Calculations on cobalt substituting for Al at the Σ11 (113)[11̄0] symmetric tilt grain boundary in L1₂ Al₃Sc (with 0.9 solute atoms per square nanometre) with RPBE (remark: not checked against measurements; the solute's site lies off the boundary plane) yield a segregation energy from the same sort of site in bulk Al₃Sc (negative if bound) at the most stable site of 0.21 eV.